O-deficient site (V_O) with added H close to the a-ZrO₂/a-Al₂O₃ interface, 0.1 Å into the amorphous Al2O3 from interface 1 by TASK (remark: one site in one model; the same calculation in HSE06 missed its lab check) => Fermi level above the amorphous ZrO₂ VBM at which charge states +1 and 0 have equal formation energy 4.19 eV
oxygen vacancy near the a-ZrO₂/a-SiO₂ interface, 5.7 Å into the amorphous ZrO2 from interface 2, at a site bonded to 3 Zr by DFT (r2SCAN) (remark: one site in one model; the same calculation in HSE06 missed its lab check) => Fermi level above the amorphous ZrO₂ VBM at which charge states +1 and 0 have equal formation energy 2.85 eV